DFT results

With DFT-LDA, we obtain for the (100) surface of PtNi2Cu5 [I4/mmm] (5.4 Å film) a total magnetic moment per atom of 0.1 μ_B/atom.
With HSE, we obtain for the (010) surface of Sr4Cu2Al3 [C2/m] (4.0 Å film) a computed bandgap energy of 0.0 eV.
Calculations on the (010) face of In2La2Pd [C2/m] (8.0 Å thick) with HSE (remark: doubtful: it includes the strain energy of another functional's geometry) yield a specific surface energy of 0.9 J/m2.
Calculations on the (10-10) face of AuGa3Ge2La3 [P-62m] (18.9 Å thick) with HSE (remark: doubtful: it includes the strain energy of another functional's geometry) yield a specific surface energy of 0.8 J/m2.